HSE06 on r2SCAN geometries gives a Zn atom (neighbours O at 1.90, 2.02, 2.04 and 2.32 Å; H at 1.78 Å; nearest metal Zn at 2.93 Å; 1.78 Å from the defect) at an O vacancy holding two H (charge +1; as two H on metals; the missing O was bonded to 2 In, 1 Ga and 1 Zn; nearest metals Ga at 2.1 Å, In at 2.2 Å, Zn at 2.3 Å, In at 2.5 Å and Zn at 3.2 Å) in InGaZnO4 (amorphous) (remark: a learned potential made the glass; the structure isn't a minimum in HSE06; this form is never the stable one in HSE06) a l = 0 component of the spin population in the atom's PAW augmentation sphere of -0.007 electrons, a p-electron spin moment of the atom within its PAW sphere of 0.011 electrons and a d spin density integrated over the atom's PAW sphere of 0.045 electrons.